DFT results

PBEsol predicts that the (100) surface of V3B4 in Immm (7.4 Å film) has an average nearest-neighbor distance of 1.929 Å, an extent of the slab's atomic coordinates along the surface normal of 5.930 Å and a shortest interatomic distance of 1.709 Å.

PBE predicts that the (112̄0) facet of InTiAs₂ in P3m1 (slab thickness = 4.2 Å) has an average nearest-neighbor distance of 2.684 Å, an extent of the slab's atomic coordinates along the surface normal of 2.248 Å and a shortest interatomic distance of 2.585 Å.